Calculated properties

The initial uptake of tricarbonyl(trimethylenemethane)ruthenium with no inhibitor on H-covered Ru(0001) (θ = 1 ML, fcc hollow) versus amorphous SiO<sub>2</sub> (4.1 OH per nm²) (p<sub>precursor</sub> = 10 Pa) was studied in transition-state theory on r2SCAN+rVV10 (no better than guessing on published processes) (remark: this method missed its lab check on sticking probabilities; first steps on ideal surfaces, not a film's selectivity; one patch of a glass that a learned potential made; the limits are for a further step that takes 1 s or no time; the reference surface relaxed to a lower form; the slab has a lower form; this approach missed its lab check on selectivity), where its lower bound on log10 of the H/Ru-to-SiO<sub>2</sub> uptake rate ratio (250 °C) equals -8.1, its lower bound on log10 of the H/Ru-to-SiO<sub>2</sub> uptake rate ratio (350 °C) equals -8.7, its upper bound of the common logarithm of the ratio of the uptake rate on H-covered Ru to that on SiO<sub>2</sub> at 250 °C equals -5.0 and its upper bound of the common logarithm of the ratio of the uptake rate on H-covered Ru to that on SiO<sub>2</sub> at 350 °C equals -2.0.